Simulation summary

We ran DFT-r2SCAN on an O atom (bonded to 1 In, 1 Ga and 1 Zn; 3.55 Å from the defect) at interstitial H (charge -1; as a hydroxyl; nearest metals Zn at 2.4 Å, In at 2.6 Å, In at 3.0 Å, Ga at 3.2 Å and Ga at 3.2 Å) in low-density amorphous InGaZnO4 (5.24 g/cm³) (remark: such values missed their lab check; a learned potential made the glass; metals trap two of the electrons, and in HSE06 such forms are almost never as stable as charge +1; includes a lasting rearrangement of the glass) and found that its quadrupole coupling C_Q of ¹⁷O is 5.72 MHz and its field-gradient asymmetry η is 0.29.